DFT results

- rhombohedral HgGa4As4S (space group R3m): DD-RSH-CAM with spin-orbit coupling calculated Eg 1.11 eV
- inverse spinel Mg2TiO4 (space group Imma): a fit to the RPA's screening (on r2SCAN's bands) range-separation parameter μ 1.40 Å⁻¹
- AuSn5Se4 (space group I4/mmm), (112) surface: r2SCAN+rVV10 (remark: perhaps lowered by a distortion) surface energy σ 0.39 J/m^2
- Li7O2Br2Cl (space group I4/mmm), neutral Li vacancy: DFT (r2SCAN) total magnetic moment change ΔM upon vacancy formation 1 Bohr magnetons
- Zr6NiBi2 (space group P-62m): DFT (r2SCAN) magnetic moment 0.00 Bohr magnetons per atom
- monoclinic Ta5Ru (space group C2/m): DFT (r2SCAN) mean atomic volume 17.1 Å³ per atom
- triclinic Mg8Hg3PtS12 (space group P1), treated as non-magnetic: DFT (r2SCAN) heat of formation -1.10 eV atom⁻¹
- monoclinic Ag2HgGeTeS3(001) slab (space group Cm): DFT (r2SCAN) surface energy σ 0.28 J/m^2